First-principles data

A film, in (100) orientation, of SrAg$_{5}$In (about 7 Å thick, with mercury in place of the outermost silver) was studied in DFT-r2SCAN (remark: doubtful), where its DOS within ~0.2 eV of E$_{F}$ equals 0.278 states/eV per atom.